{"formula": "In2Ga2S3Se", "case": "Ga-site Ge (next to 1 In and 3 S) in a sheet, 12.5% Ge", "xc": "GGA-PBEsol", "remark": "doubtful", "vacuum work function [eV]": 4.65}
{"formula": "CaCo2Si2", "case": "(100) film, about 10 Å thick, with Pd for the outermost Co", "xc": "LDA", "vacuum work function [eV]": 4.30}
{"formula": "In3Se4", "sg": "C2/m, No. 12", "case": "(110) face, 7.6 Å film", "xc": "SCAN+rVV10", "remark": "doubtful", "vacuum work function [eV]": 4.47}
{"formula": "LaSb2", "sg": "P4/nmm", "case": "(100) surface, 13.6 Å film", "xc": "N12", "vacuum work function [eV]": 2.47}
{"formula": "LaCu2GaGe", "sg": "P4/nmm", "case": "(100) surface, 8.4 Å film", "xc": "GGA-PBEsol", "vacuum work function [eV]": 4.02}
{"formula": "RuCu2Al6", "sg": "P-3m1, No. 164", "case": "(10-11) face, 9.9 Å film", "xc": "vdW-DF3-opt2", "vacuum work function [eV]": 4.27}
{"formula": "PtPd3Bi8", "sg": "R-3, No. 148", "case": "(0001) face, 7.8 Å film", "xc": "r2SCAN+SOC", "vacuum work function [eV]": 4.04}
{"formula": "Pd13Sn2", "sg": "P-1, No. 2", "case": "(001) face, 15.4 Å film", "xc": "HSEsol", "vacuum work function [eV]": 4.87}
{"formula": "SrMg2Au", "sg": "Cmcm, No. 63", "case": "(110) face, 16.4 Å film", "xc": "GGA-PBEsol", "vacuum work function [eV]": 3.48}
{"formula": "SrZn", "sg": "Pnma, No. 62", "case": "(001) face, 9.3 Å film", "xc": "GGA-PBEsol", "vacuum work function [eV]": 2.75}
{"formula": "MoCr", "case": "(010) film, about 11 Å thick ({110} on the underlying cubic axes), with V for the outermost Cr", "xc": "GGA-PBEsol", "vacuum work function [eV]": 4.77}
{"formula": "VNiGe", "sg": "Pnma, No. 62", "case": "(110) face, 7.7 Å film", "xc": "r2SCAN+rVV10", "vacuum work function [eV]": 4.38}
{"formula": "YIr2P2", "case": "thin film exposing the (100) face, about 8 Å thick (on the ordered crystal's own axes), with Co for the outermost Ir", "xc": "r²SCAN", "vacuum work function [eV]": 4.16}
{"formula": "PdZrMoSe6", "sg": "Cm, No. 8", "case": "two-dimensional (2D) nanosheet, 2 layers", "xc": "r2SCAN+D3(BJ)", "remark": "doubtful", "vacuum work function [eV]": 5.66}
{"formula": "ScZnIn2", "sg": "Cmcm", "case": "(001) surface, 9.9 Å film", "xc": "HSE", "vacuum work function [eV]": 3.93}
{"formula": "CuGaAl", "sg": "P4/nmm, No. 129", "case": "(100) face, 22.4 Å film", "xc": "r²SCAN", "vacuum work function [eV]": 4.57}
{"formula": "SrLa4Ag5", "case": "thin film exposing the (110) face, about 8 Å thick", "xc": "optB88-vdW", "vacuum work function [eV]": 2.40}
{"formula": "Au8AgIn2", "sg": "Immm, No. 71", "case": "(001) face, 17.7 Å film", "xc": "HSE", "vacuum work function [eV]": 4.50}
{"formula": "SrFeN2", "sg": "P21/c, No. 14", "case": "(110) face, 8.8 Å film", "xc": "r²SCAN", "vacuum work function [eV]": 1.90}
{"formula": "BaAu3Ge", "sg": "I4mm, No. 107", "case": "(100) face, 11.9 Å film", "xc": "v2-sregTM", "vacuum work function [eV]": 3.79}
{"formula": "SrLa5Ag6", "case": "thin film exposing the (010) face, about 8 Å thick ({110} on the underlying cubic axes), with Cu for the outermost Ag", "xc": "vdW-DF-cx", "vacuum work function [eV]": 2.26}
{"formula": "NiSe", "sg": "R-3m", "case": "sheet, 3 layers", "xc": "LDA", "vacuum work function [eV]": 4.74}
{"formula": "Y2ScGaN4", "sg": "C2/m", "case": "(010) surface, 4.9 Å film", "xc": "r²SCAN", "vacuum work function [eV]": 3.60}
{"formula": "CaCu4Zn2", "sg": "I4/mmm", "case": "(101) surface, 11.7 Å film", "xc": "r²SCAN", "vacuum work function [eV]": 4.41}
{"formula": "CaScPt2Al", "sg": "I-4m2, No. 119", "case": "(100) face, 6.2 Å film", "xc": "r²SCAN", "vacuum work function [eV]": 3.54}
{"formula": "LaYBC2", "sg": "I4mm", "case": "(100) surface, 5.6 Å film", "xc": "HSE12", "remark": "doubtful: the cell's symmetry or starting geometry may have kept it from a lower structure", "vacuum work function [eV]": 3.89}
{"formula": "VCoSi", "sg": "P63mc", "case": "(11-20) surface, 5.8 Å film", "xc": "GGA-PBEsol", "vacuum work function [eV]": 4.95}
{"formula": "Ru3CuAl6", "sg": "Amm2", "case": "(010) surface, 8.7 Å film", "xc": "TM", "vacuum work function [eV]": 4.68}
{"formula": "PtSbTe", "sg": "P213, No. 198", "case": "(001) face, 6.5 Å film", "xc": "GGA-PBEsol", "vacuum work function [eV]": 4.61}
{"formula": "Co2Cu5", "sg": "R-3m", "case": "(11-20) surface, 6.2 Å film", "xc": "LDA", "vacuum work function [eV]": 4.45}
{"formula": "HfNiGe", "sg": "P63mc", "case": "(10-10) surface, 14.0 Å film", "xc": "r²SCAN", "vacuum work function [eV]": 4.94}
{"formula": "Rh8Al", "sg": "I4/mmm", "case": "(110) surface, 5.7 Å film", "xc": "r²SCAN", "vacuum work function [eV]": 4.79}